crystal  space group  system  method  remark  result  expt.
NbMn$_{2}$S$_{6}$  C2/m  two-dimensional crystal, thickness of 2 layers  r²SCAN+D3(BJ)  -  magnetization M 0.58 Bohr magnetons per atom  -
H$_{2}$NiSeO$_{5}$  C2/c  neutral vacant hydrogen site, 36-atom supercell  WC  -  M$_{tot}$ per cell 7 Bohr magnetons; maximum site-projected spin moment 1.600 Bohr magnetons  -
In$_{2}$Al$_{3}$P$_{2}$As$_{3}$  Imm2  -  SevenNet-0 (machine-learned potential)  -  Voigt–Reuss–Hill shear modulus 26.25 GPa; Young's modulus (Voigt–Reuss–Hill average) 69.20 GPa; Poisson's ratio (Voigt–Reuss–Hill average) 0.318; Vickers hardness (empirical model) 3.964 GPa; isotropic aggregate V$_{P}$ 4.926 km/s; transverse acoustic velocity v$_{T}$ in polycrystalline form 2.545 km/s  -
NbCoNiAl(110)  F$\bar{4}$3m  d$_{slab}$ = 10.4 Å  HSE06  -  magnetization M 0.50 Bohr magnetons per atom  -
TiMo$_{2}$Ge$_{6}$  C222  arsenic atom occupying a germanium lattice site (next to 5 Ge, 2 Mo and 3 Ti), 1 of 24 replaced  optB86b-vdW  -  density of electronic states g(E) within roughly 0.4 eV on either side of the Fermi level 0.420 states/eV per atom  -
BaPt4In6  P-6m2  Al substituting for In (12-fold site), 1 in 18  HISS  -  density of electronic states g(E) within roughly 0.4 eV on either side of the Fermi level 0.264 states/eV per atom  -
FeB-type TiB  -  gallium atom occupying a boron lattice site, x_Ga = 12.5%  HSE03  -  density of electronic states g(E) within roughly 0.4 eV on either side of the Fermi level 0.378 states/eV per atom  -
BaAg$_{2}$Bi$_{2}$(100)  P4/nmm  d$_{slab}$ = 4.9 Å  HSE06  doubtful: it includes the strain energy of another functional's geometry  surface energy 0.50 J/m²  -
HfGe$_{2}$BiO$_{8}$  -  (100)-cut slab, about 10 Å thick, with selenium in place of the outermost oxygen  HISS  doubtful  density of electronic states g(E) within roughly 0.2 eV on either side of the Fermi level 0.082 states/eV per atom  -
Y2TeSe  P63/mmc  -  r2SCAN  -  density of electronic states g(E) within roughly 0.2 eV on either side of the Fermi level 0.293 states/eV per atom  -
CdZnSeTe  I2$_{1}$2$_{1}$2$_{1}$  bismuth atom occupying a selenium lattice site (site 2 of 2), 1 of 8 replaced  r²SCAN+D4  doubtful  substitution energy 2.43 eV  -
WC-type RuB  -  antimony atom occupying a ruthenium lattice site, 1 of 18 replaced  PBEsol  -  density of electronic states g(E) within roughly 0.4 eV on either side of the Fermi level 0.293 states/eV per atom  -
V$_{3}$SiC  Cmcm  -  rev-vdW-DF2  -  density of electronic states g(E) within roughly 0.4 eV on either side of the Fermi level 0.638 states/eV per atom  -
In$_{3}$GaPAs$_{3}$(010)  Cm  d$_{slab}$ = 10.5 Å  PBEsol  -  theoretical smallest valence-to-conduction band gap at the same k-point 0.851 eV  -
wurtz-stannite Cu$_{2}$HgSiS$_{4}$  -  -  LDA  -  theoretical maximum bandgap in the neighbourhood of the Fermi energy 0.438 eV; theoretical E$_{LUMO}$ − E$_{HOMO}$ 0.438 eV  -
Zr$_{2}$PdSb$_{3}$  P$\bar{4}$m2  neutral vacant antimony site (5-fold site), 24-atom cell, μ$_{i}$ = μ$_{i}$(pure element)  LDA  doubtful: it includes the strain energy of another functional's geometry  energy of formation 2.88 eV  -
rocksalt InAs(001)  -  d$_{slab}$ = 11.3 Å  vdW-DF-cx  -  surface energy 0.51 J/m²  InAs (F-43m): surface energy = 0.43 J/m² (single crystal, (110) face, indentation)
K$_{4}$NiO$_{4}$  C2/m  -  HSE06  -  ΔE$_{f}$ -1.09 eV/atom  -
pyrite-type CdO$_{2}$  -  neutral vacant cadmium site, 24-atom supercell  r2SCAN  doubtful: the moment doesn't fit the electron count, so bands are partly filled on this k-mesh  M$_{tot}$ per cell 1.77 Bohr magnetons; maximum site-projected spin moment 0.129 Bohr magnetons  -
OsSbS  P2$_{1}$/c  -  HSE06  doubtful: two programs disagree under PBEsol  ΔE$_{f}$ -0.40 eV/atom  -
Sr$_{3}$Ga$_{2}$P$_{4}$  C2/c  germanium atom occupying a gallium lattice site, 1 of 8 replaced  r2SCAN  -  substitution energy 1.57 eV  -
TiNb$_{3}$C$_{2}$P$_{2}$(11$\bar{2}$0)  P3m1  d$_{slab}$ = 8.1 Å  vdW-DF-cx  doubtful: it includes the strain energy of another functional's geometry  surface energy 2.99 J/m²  -
C15 TaCo$_{2}$  -  antimony atom occupying a cobalt lattice site, 1 of 16 replaced  LDA  -  density of electronic states g(E) within roughly 0.4 eV on either side of the Fermi level 1.439 states/eV per atom; M$_{tot}$ per cell 0.001 Bohr magnetons; maximum site-projected spin moment 0.001 Bohr magnetons  -
β-MoB$_{2}$  R$\bar{3}$m  selenium atom occupying a boron lattice site (site 1 of 2), 1 of 16 replaced  r2SCAN  -  lattice constant a 3.061 Å; lattice parameter c 21.16 Å; average distance from the impurity site to the 3 nearest atoms 2.137 Å; per-atom volume change ΔV/V$_{0}$ 4.638 %  -
Ta4Ru5Co  C2/m  -  r2SCAN  -  average volume per atom 15.0 Å³ per atom  -
Hf$_{3}$Ge$_{2}$  P4/mbm  -  optB88-vdW  doubtful: it includes the strain energy of another functional's geometry  ΔE$_{f}$ -0.65 eV/atom  -
RbCuCl3  I4/mmm  neutral Rb vacancy, 40-atom cell  HSE12s  doubtful: the cells may be in different spin or electronic states, so their differences needn't come from the stated change  theoretical maximum bandgap in the neighbourhood of the Fermi energy 1.895 eV  -
ScNbO4  C2/m  (100) surface, 12.3 Å film  HSE06  -  surface energy 1.05 J/m²  -
CoNiInSb  Pmma  neutral vacant indium site, 32-atom supercell  PBEsol  -  density of electronic states g(E) within roughly 0.4 eV on either side of the Fermi level 0.747 states/eV per atom; spin polarization around the Fermi energy -31.61 %; M$_{tot}$ per cell 6.303 Bohr magnetons; maximum site-projected spin moment 1.035 Bohr magnetons  -
BaYZn$_{2}$Ge$_{2}$  -  (11$\bar{2}$0)-cut slab, around 8 Å in thickness, indices relative to the ordered structure's axes, outermost Zn exchanged for Hg  LDA  -  WF 3.28 eV  -
In$_{4}$Al$_{4}$P$_{3}$As$_{5}$  Cm  neutral vacant indium site (site 4 of 4), 32-atom cell, μ$_{i}$ = μ$_{i}$(pure element)  PET-OMat-S (machine-learned potential)  -  energy of formation 3.48 eV  -
CuGaAl(100)  P4/nmm  d$_{slab}$ = 10.2 Å  LDA  doubtful: it includes the strain energy of another functional's geometry  surface energy 1.33 J/m²  -